Crystal & Space group & System & Method & Remark & Result \\
\hline
Ba2TiSnO6 & Fm-3m & - & r²SCAN & without LO-TO splitting & highest optical phonon frequency at Γ 755 1/cm \\
Hf3TiO8 & P-43m & - & r2SCAN+rVV10 & - & calculated band-gap energy 3.88 eV \\
Ru2PtNi & Pmm2 & - & HSE12s+SOC & - & mean density of states in a window of roughly ±0.2 eV centred on EF 0.751 states/eV per atom; Fermi velocity averaged over the Fermi surface 4.589 10⁵ m/s \\
Mg2CdZnTe4 & P-4m2 & under 3 GPa & LDA & - & calculated lowest direct bandgap 1.638 eV \\
YHOSe & P21/m & biaxial ε∥ = -1.5%, (001) plane & OFR2 & - & E_strain 3.490 meV/atom; mean in-plane stress σ∥ (positive = tensile) -2.147 GPa \\
Hf2MnAu & P4/mmm & - & PET-OMat-S (machine-learned potential) & - & bulk elastic modulus 142 GPa \\
TiPdSi & P-6m2 & - & HSE06 & - & Debye temperature derived from elastic moduli 451.4 K \\
Al7N2P4As & R3m & - & r²SCAN & - & cell volume per atom 17.7 Å³ per atom \\
Zr6GaSb & Pm-3 & in the unit cell of Ta6GaSb & r²SCAN & - & resistivity ρ at 300 K 62.7 uOhm cm \\
Cu2ZnGeSe3Te & Cm & - & PET-OMat-S (machine-learned potential) & - & E_f -0.31 eV per atom \\
CuAgIn2Se2Te2 & P1 & - & r²SCAN & - & maximum first-shell bond length around indium 2.821 Å \\
Cs2PbZnF6 & Fm-3m & - & LDA & - & cell volume per atom 17.0 Å³ per atom \\
InAlS2 & Cc & on the lattice of InAlSe2 & HSE06 & - & calculated band-gap energy 2.21 eV \\
K3H2F & Immm & at 1.5 GPa & PBEsol & - & cell volume per atom 19.3 Å³ per atom \\
Lu2BiAsO8 & C2 & - & SevenNet-0 (machine-learned potential) & - & lowest Γ-point phonon frequency excluding acoustic modes (imaginary reported as negative) 62.73 1/cm \\
Mg3Pb2HgS6 & P3m1 & - & vdW-DF & doubtful: it includes the strain energy of another functional's geometry & E_f -1.03 eV per atom \\